Simulation summary

When W self-diffusion along the Σ13 (431)[-111] symmetric tilt grain boundary in bcc W is calculated with RPBE (remark: the same calculation in r2SCAN missed its lab check), the activation energy including any defect formation (along [-111]) is 3.00 eV, the activation energy including any defect formation (along [2-57]) is 3.00 eV and the activation energy in the easiest direction minus the bulk's is -1.87 eV.

We ran hybrid DFT (HSE06) on substitutional Ge on the Si site adjacent to the O self-interstitial (Ge(Si)–O(i)) in α-quartz silica (space group P3221) (charge +2, spin 1, about C1 symmetry, nucleus: O with 1 O at 1.22 Å and 1 Si at 1.93 Å, 1.22 Å from the atom with the most spin) and found that its isotropic ¹⁷O hyperfine coupling a is -41.9 MHz, its axial ¹⁷O hyperfine coupling b (A∥ = a + 2b) is 33.9 MHz, its quadrupole coupling eQVzz/h of ¹⁷O is -9.93 MHz, its field-gradient asymmetry η is 0.23, its net spin on the atom (in its Voronoi cell) is 0.720 electrons and its net s spin on the atom (in its PAW sphere) is 0.013 electrons.

We ran DFT (r2SCAN) on an O atom (bonded to 1 In and 2 Zn; to 1 In and 3 Zn without the defect; 2.51 Å from the defect) at an O vacancy holding one H (charge +1; as H on metal; the missing O was bonded to 3 In and 1 Zn; nearest metals Zn at 1.8 Å, In at 2.2 Å, In at 2.4 Å, In at 2.6 Å and In at 3.2 Å) in amorphous In-Ga-Zn-O (In:Ga:Zn = 2:1:2) (remark: such values missed their lab check; a learned potential made the glass) and found that its quadrupole coupling C_Q of ¹⁷O is -2.74 MHz and its field-gradient asymmetry η is 0.57.

When off-center substitutional O at the Si site in rhodium silicide (space group Pnma) is calculated with LAK + defect scattering theory (remark: not checked against measurements; only the initial slope, as a whole at.% may add far less), the residual resistivity in the dilute limit (averaged over directions) is 312 μΩ cm per at.%.